Calculated properties

* amorphous InGaZnO₄ generated with a cooling rate of 270 K/ps, In atom (bonded to 6 O; 3.89 Å from the defect) at an O vacancy (charge 0; the missing O was bonded to 2 In and 1 Ga; nearest metals In at 1.7 Å, In at 2.1 Å, Ga at 2.4 Å, Ga at 3.1 Å and Ga at 3.4 Å): DFT-r2SCAN (remark: such values missed their lab check, which had only other elements; a learned potential made the glass; the structure isn't a minimum in HSE06) ¹¹⁵In NQCC (C_Q) -209 MHz, asymmetry parameter of the nuclear quadrupole interaction 0.75